First-principles data

When a (11-20)-oriented Ga3SbAs2 surface (space group P3m1) (t_film = 4.2 Å) is calculated with GGA-PBE, the E_vac − E_VBM is 5.08 eV.

We ran LDA on the (100) facet of Y3Au2 intermetallic (space group P4/mbm) (t_film = 8.0 Å) and found that its N(E) within ~0.2 eV of EF is 1.143 states/eV per atom.

When the (010) facet of magnesium zinc sulfide MgZn2S3 (space group Cm) (t_film = 5.7 Å) is calculated with GGA-PBE, the calculated min. direct gap is 2.701 eV.

We ran GGA-PBEsol on a (111)-oriented L12 Fe3Ni surface (space group Pm-3m) (t_film = 4.0 Å) and found that its mean nearest-neighbor separation is 2.469 Å, its distance between the top and bottom atomic planes of the slab is 2.119 Å and its minimum distance between any two atoms is 2.469 Å.

When the (100) surface of InAl6 (space group C2/m) (9.4 Å film) is calculated with GGA-PBEsol, the surface formation energy is 0.92 J/m².

When a C substitutional on N in Ga2NAs (space group R3m) (1/7 substitution) is calculated with GGA-PBEsol, the lattice parameter along the a axis is 3.547 Å, the unit cell dimension c is 18.25 Å, the average distance from the dopant site to its 4 nearest neighbors is 2.045 Å and the atomic volume change ΔΩ/Ω0 is -0.592 %.

We ran RPBE on a slab cut parallel to the (001) plane of CuAl5 intermetallic (film thickness ~13 Å, {111}-oriented with respect to the parent cubic axes) and found that its calculated energy gap is 0.00 eV.

When a neutral Th-on-Pd antisite in ThPd4Al8 (space group C2/m) (26-atom cell) is calculated with r²SCAN, the average outward breathing displacement of the defect's nearest neighbours is 0.241 Å and the maximum atomic displacement in the host lattice is 1.009 Å.

When a neutral N vacancy (site 6 of 6) in GaAl2N3 (space group Cm) (24-atom cell) is calculated with GGA-PBE (remark: doubtful), the net magnetic moment of the simulation cell (spin only) is 0.458 Bohr magnetons and the maximum site-projected spin moment is 0.056 Bohr magnetons.

We ran r²SCAN on a (111)-oriented L12 Fe3Pt surface (space group Pm-3m) (t_film = 8.6 Å) and found that its WF is 4.94 eV.

When Tl3AsSe3 (R3m) is measured, the band gap is 1.3 eV. We ran RPBE on Tl3AsSe3 (thallium arsenic selenide) (space group R3m) and found that its calculated energy gap is 0.41 eV.

When the (111) facet of Cs2SnI6 (dicesium tin hexaiodide) (space group Fm-3m) (t_film = 7.0 Å) is calculated with LDA, the surface formation energy is 0.12 J/m².

We ran PBE+D3(BJ) on a 2D sheet of zirconium tantalum sulfide ZrTaS4 (space group P2/m) (2-layer slab) and found that its cleavage energy Ecl is 0.52 J/m².

We ran GGA-PBE on a (110)-oriented B2 CoFe surface (t_film = 10.0 Å) and found that its mean nearest-neighbor separation is 2.420 Å, its distance between the top and bottom atomic planes of the slab is 8.087 Å and its minimum distance between any two atoms is 2.358 Å.

Experimentally, bulk SiO2 (quartz, P3121) has a band gap of 9.0 eV (approximate). When a (001)-oriented α-cristobalite silicon(IV) oxide surface (t_film = 12.0 Å) is calculated with LDA, the calculated energy gap is 3.70 eV.

We ran MACE-MPA-0 (machine-learned potential) on ZrNb2CN2 (space group I4/mmm) and found that its K0 is 291 GPa.

When HfSeTe (space group P3m1) is calculated with r²SCAN+rVV10, the calculated energy gap is 0.00 eV.

When a (001)-oriented Hf3CN2 surface (space group Immm) (t_film = 14.5 Å) is calculated with LDA, the WF is 2.74 eV.

Experimentally, RbBr (Fm-3m) has a = 6.85 Å (rock-salt, 298 K) and a density of 3.35 g/cm³ (single crystal, 300 K). We ran GGA-PBEsol on rock-salt RbBr (space group Fm-3m) and found that its lattice parameter along the a axis is 6.843 Å, its ρ is 3.429 g/cc, its mean nearest-neighbor separation is 3.421 Å and its minimum distance between any two atoms is 3.421 Å.

When the (001) facet of scandium zirconium carbide ScZr2C3 (space group I4/mmm) (t_film = 6.9 Å) is calculated with LDA, the mean nearest-neighbor separation is 2.247 Å, the distance between the top and bottom atomic planes of the slab is 4.540 Å and the minimum distance between any two atoms is 2.224 Å.

We ran GGA-PBEsol on a Cl substitutional on Se in ordered MgTe0.25Se0.75 (space group P-43m) (1/12 substitution) and found that its lattice parameter along the a axis is 6.069 Å, its average distance from the dopant site to its 4 nearest neighbors is 2.676 Å and its atomic volume change ΔΩ/Ω0 is 0.353 %.

We ran GGA-PBEsol on the (100) facet of AlPO4 (aluminium orthophosphate) (space group I-4) (t_film = 7.6 Å) and found that its mean nearest-neighbor separation is 1.589 Å, its distance between the top and bottom atomic planes of the slab is 6.782 Å and its minimum distance between any two atoms is 1.466 Å.

When the (11-20) facet of NiPt intermetallic (space group R-3m) (t_film = 5.3 Å) is calculated with GGA-PBEsol, the N(E) within ~0.2 eV of EF is 1.771 states/eV per atom, the spin polarization near the Fermi level is -69.85 % and the maximum site-projected spin moment is 0.935 Bohr magnetons.

When an I substitutional on Br in GaSBr (space group Pmmn) (1/8 substitution) is calculated with PBE+D3(BJ), the lattice parameter along the a axis is 3.568 Å, the unit-cell edge length b is 5.038 Å, the unit cell dimension c is 7.861 Å, the average distance from the dopant site to its 2 nearest neighbors is 2.726 Å and the atomic volume change ΔΩ/Ω0 is 2.446 %.

When a (11-20)-oriented wurtzite cadmium(II) telluride surface (space group P6_3mc) (t_film = 11.7 Å) is calculated with PET-OMat-S (machine-learned potential), the surface formation energy is 0.16 J/m².

When Ta2NbGe3Si3 (space group C2) is calculated with PET-OMat-S (machine-learned potential), the softest optical mode frequency at q = 0 (negative if unstable) is 99.27 cm^-1.

When the (100) facet of yttrium aluminum silicide YAlSi (space group Cmcm) (t_film = 8.0 Å) is calculated with GGA-PBE, the WF is 3.52 eV.

In the lab, LaGaO3 (R-3c) shows a = 5.579, c = 13.54 Å (high-temperature, LaAlO3 type, high-temperature phase, hexagonal axes). In the lab, LaGaO3 (perovskite, Pnma) shows a density of 7.208 g/cm³ (from unit-cell volume). When rhombohedral lanthanum gallium oxide is calculated with GGA-PBEsol, the lattice parameter along the a axis is 5.528 Å, the unit cell dimension c is 13.28 Å, the ρ is 7.279 g/cc, the mean nearest-neighbor separation is 2.060 Å and the mean interatomic distance between gallium and its 6 nearest neighbouring atoms is 1.975 Å.

When Pt3Se4Te2 (space group P3m1) is calculated with PBE+D3(BJ), the lattice parameter along the a axis is 3.876 Å, the unit cell dimension c is 14.60 Å, the ρ is 10.11 g/cc, the mean nearest-neighbor separation is 2.582 Å and the average spacing between adjacent layers is 14.60 Å.

When a neutral Si vacancy in Mg2GeSiN4 (space group Pc) (32-atom cell) is calculated with GGA-PBE, the average outward breathing displacement of the defect's nearest neighbours is 0.325 Å and the maximum atomic displacement in the host lattice is 0.397 Å.

We ran PET-OMAD-S (machine-learned potential) on a neutral Si vacancy (site 4 of 4) in TaSiC2 (space group P3m1) (48-atom cell, from the pure elements) and found that its formation enthalpy is 7.25 eV.

We ran HSE on a Na substitutional on K in K2CaC2O6 (space group R-3m) (1/8 substitution) and found that its calculated largest eigenvalue gap in the neighborhood of the Fermi level is 5.954 eV and its calculated HOMO-LUMO gap is 5.954 eV.